Calculated properties

Compound & Symmetry & System & Method & Remark & Energy of substitution [eV] \\
\hline
NaLiNb2O6 & R3 & F substitutional on O (4-fold site), 1-in-24 replacement & GGA-PBE & doubtful: it includes the strain energy of another functional's geometry & -0.23 \\
Sn2S3Se & P3m1 & Cl substitutional on Se, 1-in-4 replacement & PBE+D3(BJ) & doubtful & -0.79 \\
3C-silicon carbide & F-43m & N substitutional on C, 1-in-16 replacement & GGA-PBEsol & doubtful & -0.79 \\
In2GaSe3 & P1 & Sn substitutional on Ga (site 2 of 2), 1-in-6 replacement & r2SCAN+D3(BJ) & - & 1.58 \\